An Os atom occupying an Al lattice site in α-Al2O3 (charge 0, spin 1/2, about C3 symmetry, nucleus: Al with 6 O at 1.85 to 1.99 Å, 3.55 Å from the atom with the most spin, mean of 3 alike) was studied in PBEsol on HSE06 geometries (remark: the isotropic part lacks core polarization), where its isotropic ²⁷Al hyperfine coupling a equals 4.16 MHz and its axial ²⁷Al hyperfine coupling b (A∥ = a + 2b) equals 0.75 MHz.
Within DD-PBE0 on HSE06 geometries, a Ca atom occupying an Al lattice site in wurtzite AlN (charge +1, spin 1, about Cs symmetry, nucleus: Al with 4 N at 1.86 to 1.91 Å, 1.91 Å from the atom with the most spin, mean of 2 alike) (remark: the isotropic part lacks core polarization) is found to have an isotropic ²⁷Al hyperfine coupling a of -12.5 MHz and an axial ²⁷Al hyperfine coupling b (A∥ = a + 2b) of 0.48 MHz.